Simulation summary

Compound; Space group; System; Functional; Softest optical mode frequency at q = 0 (negative if unstable) [cm⁻¹]
carbon; -; freestanding sheet, +2% in-plane uniaxial strain perpendicular to the shortest lattice vector; DFT (PBEsol); 875.6
Fe2CO; R-3m; -; PET-OMat-S (machine-learned potential); -194.9
CuCoTi2; #99; -; DFT (PBEsol); 169.4
ordered W0.5Mo0.5S2; -; freestanding sheet, ε_biax = +0.75% in plane; PET-OMAD-S (machine-learned potential); 140.1